## gas-phase reaction BCl3 → BCl2 + Cl
RPBE//PBE0-D3(BJ) results
remark: not checked against measurements
reaction enthalpy ΔrH at T = 298 K: 459.8 kJ/mol

## outward diffusion of C at the Si-terminated NbSi2(10-12) surface, 1.0 C atoms/nm², from its most stable site up to 2.15 Å deep to that on the surface
BEEF-vdW on rescaled rev-vdW-DF2 geometries results
remark: not checked against measurements; a host atom moved far off its site
overall activation barrier Ea (not ZPE-corrected): 0.61 eV

## H/Ge(110) at a coverage of one H on every top-layer Ge atom, etch step (*Ge)(*GeH)2GeH + HCl(g) → (*Ge)(*GeH)GeHCl + *GeH2 (HCl breaking the Ge-Ge chain bond), in-plane cell area of 1.36 nm²
r²SCAN+rVV10 results
Ge-Cl distance at the transition state (a bond that the reaction forms): 2.75 Å
Ge-H distance at the transition state (a bond that the reaction forms): 1.71 Å
chlorine–hydrogen separation in the transition state for the bond that breaks: 2.00 Å
TS bond distance of the Ge–Ge bond cleaved in the reaction: 3.01 Å
TS imag. freq. (lower limit): 451 cm⁻¹

## gas-phase dissociative ionization e⁻ + Al(nPr)Cl → Al(nPr)⁺ + Cl + 2 e⁻
B2GP-PLYP-D3(BJ)//ωB97X-D3(BJ) results
remark: not checked against measurements
minimum energy thermochemically required for the reaction at 0 K: 10.96 eV

## Bernal-stacked bilayer BN in the parallel Ab Bc configuration, stacking sequence read from the bottom up, capital letters denote anions
rev-vdW-DF2 with spin-orbit coupling results
remark: not checked against measurements
avg. ESP at upper-layer atoms minus avg. ESP at lower-layer atoms: 129.5 mV

## gas-phase reaction Mg(NHMe)2 → Mg(NHMe) + NHMe
PBE0-D3(BJ) results
remark: not checked against measurements
reaction enthalpy for bond cleavage at 298 K: 286.0 kJ/mol
entropy of reaction at 298 K and 1 bar: 162 J/(mol K)

## AlN, hafnium dopant on an aluminum site
DD-RSH-CAM results
r_min(Hf–N), charge state q = -2: 2.07 Å
Hf off-site displacement, q = -2: 0.26 Å

## low-k organosilicate glass (SiCOH) with a 2:3 CH3:Si ratio (Si27C18O45H54 supercell), one H2O molecule, transition state with a closest contact of 2.23 Å between two H atoms, at the bottleneck of one cell, centered 2.19 Å from the nearest atom of the glass before insertion
r²SCAN+rVV10 results
remark: the glass is a bond-switching model; a lower path may be missing; the top is approximate, as no saddle converged
highest harmonic frequency of the guest (host atoms fixed): 3880 cm⁻¹
2nd largest harmonic wavenumber of the guest species with the host immobilized: 3770 cm⁻¹
harmonic vibrational frequency of the guest's 3rd highest mode with the glass atoms frozen: 1600 cm⁻¹
ω_harm of the guest (4th highest mode, fixed host): 230 cm⁻¹
ω_harm of the guest (5th highest mode, fixed host): 130 cm⁻¹
ω_harm of the guest (6th highest mode, fixed host): 90 cm⁻¹

## SiH2I on CsCl-structured RuSi(110), mixed Ru/Si termination
rev-vdW-DF2 results
net Bader charge of the adsorbate: 0.11 e
ΔΦ_ads at an area of 0.97 nm² per adsorbate: -0.16 eV
highest unscaled harmonic adsorbate frequency ω_max: 2113 cm⁻¹

## Si0.5Ge0.5(100)-(2×1), with one Cl on each dimer atom, etch step (*Ge)(*Si)SiCl2 + HCl(g) → (*Si)SiCl3 + *GeH (HCl breaking the Si-Ge back bond; once the site has reacted with 1 HCl), cell area 1.22 nm²
RPBE//r²SCAN+rVV10 results
remark: not checked against measurements; includes the strain of a crowded layer; one random arrangement of the alloy
initial-state adsorption energy E_ads (negative values indicate binding): 0.08 eV
ΔE_rxn (separated reactants → product, most favourable site found): 0.45 eV

## ZB AlN:Mg,O (4.17% of cations replaced by Mg, 4.17% of anions by O), zero stress, one Al46Mg2N46O2 special quasirandom structure (SQS)
r2SCAN results
remark: not checked against measurements
energy difference from the wurtzite phase, E − E_wurtzite: 50.8 meV per formula unit

## amorphous SiO2 with 4.1 OH per 100 Å² of surface, tricarbonyl(trimethylenemethane)ruthenium adsorbed on a full inhibitor layer of butylphosphonic acid (bound by BuPO3H2 + OH* → PC4H10O3* + H2O; 3.4 per nm²), cell footprint 1.45 nm², gas pressure set to 10 Pa
transition-state theory on HSE06-D3(BJ)//r²SCAN+rVV10 results
remark: not checked against measurements; one patch of a glass that a learned potential made; the slab has a lower form; with estimated vibrations
log₁₀ of the equilibrium fractional surface coverage of the undissociated molecule at 250 °C, reactions excluded: -8.3

## antiparallel bilayer of GaSe-type AlTe on InSe midway between AbbA BaaB and AbbA CbbC stacking, stacking listed bottom to top, anions in uppercase, layers strained to a common in-plane lattice constant
rev-vdW-DF2 results
remark: not checked against measurements; sensitive to the choice of valence shells
energy relative to AbbA BaaB stacking: 15.83 meV per unit cell
interlayer gap Δz between the interfacial atomic planes: 3.366 Å

## gaseous MnO2Cl, name: chlorodioxomanganese
ωB97M-V//ωB97X-D3(BJ) results
remark: a ground state's spin is unsure
2S+1 (ground state): 3

## low-density amorphous structure of InGaZnO4 at 5.24 grams per cubic centimetre, Zn atom (bonded to 3 O; 3.88 Å from the defect) at an O vacancy holding one H (charge -1; as H on metal; the missing O was bonded to 1 Ga and 2 Zn; nearest metals Zn at 1.6 Å, Ga at 1.7 Å, Zn at 2.1 Å, Zn at 2.8 Å and Zn at 3.7 Å)
LAK on r²SCAN geometries results
remark: such values missed their lab check; a learned potential made the glass; it may ionize in a larger cell; metals trap two of the electrons, and in HSE06 such forms are almost never as stable as charge +1
electric quadrupole interaction constant C_Q(⁶⁷Zn): 52.4 MHz

## the reaction cyclo[CCCHCHCH]* → cyclo[CCCCHCH]* + H* on Al/Ir-terminated IrAl(110)
rev-vdW-DF2 results
d(C–H) at the transition state for the bond being cleaved: 1.73 Å
magnitude of the imaginary frequency at the transition state in the rigid-slab approximation: 823 cm⁻¹
net adsorbate charge at the transition state from Bader analysis: -1.30 e
ZPE correction to the forward barrier: -0.16 eV

## bare CoSi2(111), ending in a Si-Co-Si trilayer, Si atom (bonded to O and 3 C) of intact adsorbed SiMe3(OH), coverage 0.91 per nm²
r²SCAN on r²SCAN+rVV10 geometries results
ground-state Bader charge of Si: 2.87 e

## clean TiN(100), surface Ti atom (bonded to 5 N, and to N of the adsorbate; level with the adsorbate-free surface's top heavy atom; one of 2 alike) beside intact adsorbed benzotriazole, surface coverage 0.86 nm⁻²
r²SCAN on r²SCAN+rVV10 geometries results
ground-state Bader charge of Ti: 1.86 e
Bader charge on Ti in the core-hole state, including the charge of the hole: 1.49 e
range (max − min) of Ti 2p3/2 shifts over like atoms in the initial-state approximation: 0.07 eV

## Ge in place of one Ir atom in the top plane of the stepped Ir(211) surface
RPBE on rescaled rev-vdW-DF2 geometries results
remark: the same calculation in rev-vdW-DF2 missed its lab check on pure metals
substitution energy E_sub (Ge on the Ir site, elemental solid reference states): -1.71 eV
seg. energy (ref. like site at depth 4.6 Å, negative favors this site): -2.30 eV

## gas-phase dissociative ionization e⁻ + InH3(NCMe) → InH3⁺ (as loosely held pieces) + MeCN + 2 e⁻, NCMe: acetonitrile
ωB97M-V//ωB97X-D3(BJ) results
remark: not checked against measurements
minimum energy thermochemically required for the reaction at 0 K: 10.18 eV

## [Ru(CH4N2S)(H2O)5]³⁺ complex in water, octahedral, doublet, ligand bound by 1 S; ligand, in any protonation state: thiourea
ωB97M-V/SMD//B3LYP-D4 with no outer waters results
Ru–S(ligand) WBI: 0.89
lowest Ru–O(H2O) WBI: 0.27
largest Ru–water Wiberg bond order: 0.37

## Si (Fd-3m, cubic), Au interstitial at the (111) intrinsic stacking fault, defect charge of +1
PBEsol on rescaled r²SCAN geometries (VASP) results
remark: not checked against measurements
ΔE_seg, most favourable site in the fault, negative values favouring segregation: -0.274 eV

## an isolated pair of neutral Cu and Xe atoms, lowest electronic state found, spin-unrestricted
scalar-relativistic r²SCAN results
expectation value of S² at a separation of 0.3 Å: 0.76
expectation value of S² at a separation of 0.35 Å: 0.75
expectation value of S² at a separation of 0.4 Å: 0.75
expectation value of S² at a separation of 0.45 Å: 3.76
expectation value of S² at a separation of 0.5 Å: 3.75
expectation value of S² at a separation of 0.6 Å: 0.75

## L12 TaIr3, r2SCAN lattice parameters and atomic positions
r²SCAN+SOC + Boltzmann transport with a constant mean free path results
remark: the same calculation in r2SCAN missed its lab check
ordinary RH at 295 K (low-field limit, negative if electron-like): 0.654 ×10⁻¹⁰ m³/C